Calculated properties

| Formula | Space group | Functional | Remark | Enthalpy of mixing ΔH$_{mix}$ from the R$\bar{3}$ end members Ca$_3$GeN$_3$ and Ca$_3$SiN$_3$ [meV/atom] |
|---|---|---|---|---|
| Ca6SiGeN6 | R3 | DFT-LDA | doubtful: it includes the strain energy of another functional's geometry | -6.092 |